{"compound": "MgNi2Al", "space_group": "P4/mmm", "method": "PBEsol+DMFT", "largest lasting magnetic moment of any d shell in the paramagnetic regime [μB]": 0.061, "largest instantaneous d-shell magnetic moment [μB]": 0.904, "quasiparticle mass renormalisation": 1.211}
{"compound": "TiVCo2Bi2", "space_group": "P-4m2", "system": "lattice fixed to that of TiVCo2Sb2", "method": "PBEsol+DMFT", "largest lasting magnetic moment of any d shell in the paramagnetic regime [μB]": 1.201, "largest instantaneous d-shell magnetic moment [μB]": 2.202, "quasiparticle mass renormalisation": 1.877}